First-principles data

- YIrSi [F-43m]: r2SCAN density 8.30 g/cm³, energy above competing phases 547 meV/atom, cohesive energy 5.90 eV/atom, states at Fermi level 1.25 per eV per atom
- Ca$_2$BCF$_3$ [No. 127]: r2SCAN+rVV10 density 3.10 g/cm³, energy above competing phases 9 meV/atom, cohesive energy 5.92 eV/atom
- zirconium diphosphide (ZrP$_2$) [No. 62]: r2SCAN+rVV10 density 5.07 g/cm³, energy above competing phases -65 meV/atom, cohesive energy 5.47 eV/atom, states at Fermi level 0.13 per eV per atom [experiment: density 5.098 g/cm³ (X-ray)]
- RbVB2O6 [Pna21]: r2SCAN density 3.19 g/cm³, energy above competing phases 20 meV/atom, cohesive energy 6.00 eV/atom
- Bi2SbSe3 [P-3m1]: r2SCAN+rVV10 density 7.27 g/cm³, energy above competing phases 5 meV/atom, cohesive energy 3.03 eV/atom, states at Fermi level 0.04 per eV per atom
- LaNi$_3$Rh$_2$ [No. 65]: r2SCAN density 9.45 g/cm³, energy above competing phases 36 meV/atom, cohesive energy 5.12 eV/atom, states at Fermi level 1.00 per eV per atom
- Ni$_6$Be$_5$Si$_4$ [No. 164]: PBEsol density 5.28 g/cm³, states at Fermi level 0.25 per eV per atom
- Li4Si [P-3m1]: r2SCAN density 0.97 g/cm³, energy above competing phases 214 meV/atom, cohesive energy 2.22 eV/atom, states at Fermi level 0.24 per eV per atom
- Ba$_2$Tl$_3$Ga [No. 8]: r2SCAN density 8.23 g/cm³, energy above competing phases 34 meV/atom, cohesive energy 2.69 eV/atom, states at Fermi level 0.22 per eV per atom
- NaCu$_4$Sb$_2$ [No. 166]: r2SCAN density 6.55 g/cm³, energy above competing phases 10 meV/atom, cohesive energy 3.23 eV/atom, states at Fermi level 0.24 per eV per atom
- lithium metaborate (LiBO$_2$) [No. 14]: r2SCAN density 2.24 g/cm³, energy above competing phases 16 meV/atom, cohesive energy 5.91 eV/atom [experiment: density 2.18 g/cm³]
- Li4ScF7 [F-43m]: r2SCAN density 2.31 g/cm³, energy above competing phases 21 meV/atom, cohesive energy 4.89 eV/atom